Simulation summary

tetragonal Hf4RhGa [P4/mmm, tetragonal] by PET-MAD-S 1.6 (machine-learned potential) (remark: without LO-TO splitting) => highest zone-center phonon frequency 179 cm-1
Hf2AlN MAX phase [P63/mmc] by MACE-MPA-0 (machine-learned potential) => lowest optical phonon at the zone centre (negative if imaginary) 51.69 cm⁻¹
tetragonal CdIn2SiN4 [I-42m, tetragonal] by HSEsol => calculated band gap 1.62 eV
triclinic OsSi4P4 [P1, triclinic] by r2SCAN => volume 16.9 Å³/atom
trigonal Pt3Cd2Cu [P-3m1, trigonal] by r2SCAN+SOC => calculated band gap 0.00 eV
orthorhombic TiW2Pt [Ama2, orthorhombic] by mBEEF => density of states within about 0.2 eV of the Fermi level 0.880 states/eV per atom
orthorhombic Sc2Ni2Pb [Immm, orthorhombic] by PBEsol => calculated band gap 0.00 eV
tetragonal HfTiNbN3 [I4mm, tetragonal] by r2SCAN+SOC => density of states within about 0.2 eV of the Fermi level 0.339 states/eV per atom